Computed values

- Cs2RbWF6 (cesium rubidium tungsten fluoride) (Fm-3m): r2SCAN+U magnetisation 0.17 T
- Sr2Ir3Al9 intermetallic (Cmcm): r2SCAN meta-GGA permittivity at 633 nm (ε1) 8.6, permittivity at 633 nm (ε2) 13
- SnV5(PO4)6 (P1): r2SCAN+U field gradient Vzz (Sn) 1.85 ×10²¹ V/m², field gradient's asymmetry (Sn) 0.56
- LiCe2ScS5 (lithium cerium scandium sulfide) (Cmc2_1): r2SCAN meta-GGA electron mass (along a) 0.50 m_e, electron mass (along c) 0.69 m_e, electron mass (along b) 1.5 m_e
- SrGaAtO6 (P-31c): r2SCAN shifted to the HSE06 gap onset of direct absorption at 1 per μm 3.22 eV, computed onset above band gap 0.30 eV, onset of direct absorption at 10 per μm 3.62 eV, direct absorption at 589 nm 0.00 per μm, efficiency of an ideal solar cell 0.5 μm thick by direct absorption 2.8 %
- β-PbO (Pbcm): r2SCAN+rVV10 shear modulus 14.8 GPa, Young's modulus 38.0 GPa, Poisson ratio 0.28, density 9.64 g/cm³, hydrostatic bulk modulus 24.8 GPa, universal anisotropy index 7.5 [expt.: density = 9640 kg/m³ (yellow, 298 K), bulk modulus = 23 GPa (massicot, isothermal)]
- In2UBr4F2 (C2/m): r2SCAN+rVV10 electron density of states mass 10 m_e, effective density of conduction states at 300 K 8.2e+20 per cm³, distance to the next conduction band of its spin 0.00 eV, distance to the conduction bottom of the other spin 0.50 eV, hole mass 21 m_e, hole density of states mass 8.1 m_e
- YbSi3 (ytterbium silicide) (I4/mmm): r2SCAN meta-GGA (remark: metallic, and in good metals electrons carry most of the heat) bulk over shear modulus 1.23, longitudinal sound speed 5.03 km/s, transverse sound speed 3.14 km/s, mean sound speed 3.46 km/s, Debye temperature 401 K, minimum lattice thermal conductivity 0.95 W/(m K)
- La2AlSi3 (lanthanum aluminum silicide) (Imm2): r2SCAN meta-GGA states at the Fermi level 0.33 per eV per atom
- SrMg9Pd3 intermetallic (C2/m): r2SCAN meta-GGA plasma frequency 4.60 eV, rms Fermi velocity 6.31 ×10⁵ m/s, resistivity times mean free path 16.2 ×10⁻¹⁶ Ω m², lowest plasma frequency 4.04 eV, highest plasma frequency 5.14 eV, resistivity times mean free path along best axis 13.9 ×10⁻¹⁶ Ω m²
- Zr3CoAl3Ge2 (zirconium cobalt aluminum germanide) (P-62m): r2SCAN meta-GGA formation energy -0.69 eV per atom
- Dy2Tl intermetallic (Pmmn): r2SCAN meta-GGA unscreened plasma energy of free electrons 2.06 eV, least unscreened plasma energy over polarisations 1.99 eV, lowest plasmon 12.54 eV, plasmonic quality −ε1/ε2 at 633 nm 0.00, sunlight absorbed by an opaque piece 47 %, daylight through a 10 nm film 28 %